{"formula": "amorphous InGaZnO4 of low density (4.75 g/cm³)", "case": "Zn atom (bonded to 4 O; 3.53 Å from the defect) at an O vacancy holding two H (charge +2; as one H on metal and a hydroxyl; the missing O was bonded to 1 In, 1 Ga and 1 Zn; nearest metals Ga at 1.8 Å, In at 2.1 Å, Zn at 2.6 Å, Ga at 3.1 Å and Zn at 3.8 Å)", "xc": "r2SCAN", "remark": "such values missed their lab check; a learned potential made the glass", "⁶⁷Zn quadrupole coupling C_Q (eQV_zz/h) [MHz]": 27.6, "EFG asymmetry parameter η": 0.34}